First-principles data

DFT-LDA run on MgHg4SeTe4 in R3m, No. 160 (remark: doubtful: it includes the strain energy of another functional's geometry) finished: ΔEf = -0.28 eV atom⁻¹
DFT-LDA run on Ge2Pb5C in Pmm2, No. 25 (remark: doubtful: it includes the strain energy of another functional's geometry) finished: ΔEf = 0.44 eV atom⁻¹
LAK run on MgWPd6 in P4/mmm finished: ΔEf = -0.18 eV atom⁻¹
r2SCAN+rVV10 run on CrRh4 in I4/m, No. 87 (remark: doubtful: it includes the strain energy of another functional's geometry) finished: ΔEf = -0.08 eV atom⁻¹
PET-OMat-S (machine-learned potential) run on BeCd2Zn2Te5 in R3m, No. 160 finished: ΔEf = -0.40 eV atom⁻¹
BEEF-vdW run on La2Pd2GeAs in P-6m2, No. 187 finished: ΔEf = -1.08 eV atom⁻¹
DFT-LDA run on Ge3Se2S in P-1, No. 2 (remark: doubtful: it includes the strain energy of another functional's geometry) finished: ΔEf = -0.26 eV atom⁻¹
DFT (PBEsol) run on Hg2Pb2Te3Se in Fmm2, No. 42 finished: ΔEf = -0.11 eV atom⁻¹
PET-OMAD-S (machine-learned potential) run on Mg4Au4Al3Ga in P-43m, No. 215 finished: ΔEf = -0.41 eV atom⁻¹
HSE06 hybrid DFT run on LaGaOTe2 in Pca2_1, No. 29 finished: ΔEf = -1.73 eV atom⁻¹
DFT (PBEsol) run on SrFeIrP2 in I-4m2, No. 119 finished: ΔEf = -0.89 eV atom⁻¹
r2SCAN meta-GGA run on NbRe4 in I4/mmm, No. 139 finished: ΔEf = 0.06 eV atom⁻¹